| crystal | method | W_sep [J m⁻²] | shortest distance across the interface [Å] | interfacial dipole [eV] |
|---|---|---|---|---|
| SiO2 (101) [P41212]/trigonal HfS2 (0001) | r2SCAN+rVV10 | 0.741 | 1.86 | 0.361 |
| hexagonal AlN (10-10)/TiO2 (110) [P42/mnm] | r2SCAN+rVV10 | 1.28 | 1.76 | -0.239 |